First-principles data

gas-phase electron-impact dissociative ionization e + TeOBr2 → TeOBr⁺ + Br + 2e by ωB97M-V//ωB97X-D3(BJ) (remark: not checked against measurements) -> thermochemical threshold at 0 K 11.01 eV
the gas-phase dissociative electron attachment e⁻ + TeH(iPr) → Te(iPr)⁻ + H by r²SCAN-D4//ωB97X-D3(BJ) (remark: not checked against measurements) -> thermochemical threshold at 0 K 0.95 eV
the gas-phase dissociative electron attachment e⁻ + SiMe3(O2CH) → SiMe3⁻ + O2CH by CCSD(T)//ωB97X-D3(BJ) (remark: not checked against measurements) -> thermochemical threshold at 0 K 4.60 eV
the gas-phase ion-pair formation e⁻ + SeCl(NEtMe) → Se(NEtMe)⁺ + Cl⁻ + e⁻ by PBE0-D3(BJ)//ωB97X-D3(BJ) (remark: not checked against measurements) -> thermochemical threshold at 0 K 6.70 eV
the gas-phase dissociative electron attachment e⁻ + SnMe3(acac) → SnMe3 + acac⁻, acac: acetylacetonato by r²SCAN-D4//ωB97X-D3(BJ) (remark: not checked against measurements) -> thermochemical threshold at 0 K 0.45 eV
the gas-phase dissociative ionization e⁻ + EtC≡CEt → CH3CH2CCCH2CH2 + H⁺ + 2 e⁻, parent molecule: 3-hexyne by PBE0-D3(BJ)//ωB97X-D3(BJ) -> thermochemical threshold at 0 K 17.81 eV
the gas-phase ion-pair formation e⁻ + SiH3(StBu) → SiH3⁻ + StBu⁺ (rearranged) + e⁻ by PBE0-D3(BJ)//ωB97X-D3(BJ) (remark: not checked against measurements) -> thermochemical threshold at 0 K 8.49 eV
the gas-phase ion-pair formation e⁻ + Ti(tBu)Cl3 → TiCl3⁻ + tBu⁺ + e⁻ by ωB97M-V//ωB97X-D3(BJ) (remark: not checked against measurements) -> thermochemical threshold at 0 K 6.28 eV
ion-pair production in the gas phase (e + Mo(C4H6)(CO)4 → CO⁺ + Mo(C4H6)(CO)3⁻ + e), ligand: butadiene by PBE0-D3(BJ)//ωB97X-D3(BJ) (remark: not checked against measurements) -> thermochemical threshold at 0 K 13.69 eV
H-loss channel forming Sn(CF3)⁻ in DEA to gaseous SnH(CF3) by r²SCAN-D4//ωB97X-D3(BJ) (remark: not checked against measurements) -> thermochemical threshold at 0 K 0.72 eV
gas-phase ion-pair formation e⁻ + ZnCl(Me-amd) → ZnCl⁻ + Me-amd⁺ (rearranged) + e⁻, Me-amd: N,N'-dimethylacetamidinato by r²SCAN-D4//ωB97X-D3(BJ) (remark: not checked against measurements) -> thermochemical threshold at 0 K 9.72 eV
the gas-phase ion-pair formation e⁻ + InCl2(AsH3) → InCl2⁻ + AsH3⁺ + e⁻ by ωB97M-V//ωB97X-D3(BJ) (remark: not checked against measurements) -> thermochemical threshold at 0 K 6.75 eV
the gas-phase dissociative electron attachment e⁻ + C6H5Cl → C6H4Cl⁻ (SMILES Clc1[c]cccc1) + H, parent molecule: chlorobenzene by ωB97M-V//ωB97X-D3(BJ) (remark: not checked against measurements) -> thermochemical threshold at 0 K 3.13 eV
gas-phase reaction e + GeOF → GeF + O⁺ + 2e by PBE0-D3(BJ)//ωB97X-D3(BJ) (remark: not checked against measurements) -> thermochemical threshold at 0 K 17.81 eV
the gas-phase dissociative electron attachment e⁻ + Ta(NtBu)(NEtMe)3 → Ta(NtBu)(NEtMe)2 + NEtMe⁻ by B2GP-PLYP-D3(BJ)//ωB97X-D3(BJ) (remark: not checked against measurements) -> thermochemical threshold at 0 K 3.58 eV
electron-impact dissociative attachment of Mo(O)H gas forming MoO and H⁻ by r²SCAN-D4//ωB97X-D3(BJ) (remark: not checked against measurements) -> thermochemical threshold at 0 K 2.21 eV
gas-phase dissociative ionization e⁻ + SnCl3(OMe) → SnCl2(OMe) + Cl⁺ + 2 e⁻ by PBE0-D3(BJ)//ωB97X-D3(BJ) (remark: not checked against measurements) -> thermochemical threshold at 0 K 16.48 eV
gas-phase reaction e + PFCl2 → PFCl + Cl⁺ + 2e by r²SCAN-D4//ωB97X-D3(BJ) (remark: not checked against measurements) -> thermochemical threshold at 0 K 16.48 eV
O⁻ + ZrH2⁺ ion-pair channel of gas-phase Zr(O)H2 under electron impact by PBE0-D3(BJ)//ωB97X-D3(BJ) (remark: not checked against measurements) -> thermochemical threshold at 0 K 13.34 eV
the gas-phase dissociative ionization e⁻ + Ti(NEt2) → Ti + NEt2⁺ (rearranged) + 2 e⁻ by ωB97M-V//ωB97X-D3(BJ) (remark: not checked against measurements; a ground state's spin is unsure) -> thermochemical threshold at 0 K 7.75 eV
the gas-phase dissociative ionization e⁻ + MoCpH(CO)3 → MoH(CO)3⁺ + Cp + 2 e⁻ by B2GP-PLYP-D3(BJ)//ωB97X-D3(BJ) (remark: not checked against measurements) -> thermochemical threshold at 0 K 12.59 eV
gas-phase dissociative ionization e⁻ + MoCl(PMe3)2 → Mo(PMe3)2 + Cl⁺ + 2 e⁻ by ωB97M-V//ωB97X-D3(BJ) (remark: not checked against measurements) -> thermochemical threshold at 0 K 17.88 eV
the gas-phase dissociative electron attachment e⁻ + InH3(NMe3) → InH2(NMe3) + H⁻ by r²SCAN-D4//ωB97X-D3(BJ) (remark: not checked against measurements) -> thermochemical threshold at 0 K 2.39 eV
the gas-phase dissociative ionization e⁻ + BFI2 → BFI + I⁺ + 2 e⁻ by B2GP-PLYP-D3(BJ)//ωB97X-D3(BJ) (remark: not checked against measurements) -> thermochemical threshold at 0 K 13.62 eV